[r²SCAN+U] Ni2(PO4)F in I41/amd, No. 141: theoretical density = 4.36 g cm⁻³, decomposition energy (negative if stable) = -33 meV per atom
[r²SCAN] Tl2Hg6Te7 in P-421m, No. 113: theoretical density = 7.59 g cm⁻³, decomposition energy (negative if stable) = 35 meV per atom, cohesive energy = 1.72 eV atom⁻¹
[r²SCAN+rVV10] NiCoTa2Te2 in R3m, No. 160: theoretical density = 9.48 g cm⁻³, cohesive energy = 5.50 eV atom⁻¹, N(E_F) = 0.341 per eV per atom
[r²SCAN+rVV10] ThOs2Si2 in I4/mmm, No. 139: theoretical density = 12.85 g cm⁻³, cohesive energy = 7.47 eV atom⁻¹, N(E_F) = 0.495 per eV per atom
[r²SCAN] BeGeN2 in Pmc21, No. 26: theoretical density = 4.96 g cm⁻³, decomposition energy (negative if stable) = -163 meV per atom, cohesive energy = 5.08 eV atom⁻¹
[r²SCAN+rVV10] MnO(OH) in Pna21: theoretical density = 4.50 g cm⁻³, decomposition energy (negative if stable) = 36 meV per atom, cohesive energy = 4.59 eV atom⁻¹ [expt.: MnO(OH) (manganite, P21/c): density = 4.33 g/cm³ (single crystal)]
[r²SCAN+U] Cr2O3 (chromia) in P6322, No. 182: theoretical density = 5.23 g cm⁻³, decomposition energy (negative if stable) = 149 meV per atom [expt.: Cr2O3 (corundum, R-3c): density = 5.21 g/cm³]
[r²SCAN] LiZnAl4Sb5 in I-4, No. 82: theoretical density = 4.41 g cm⁻³, cohesive energy = 3.02 eV atom⁻¹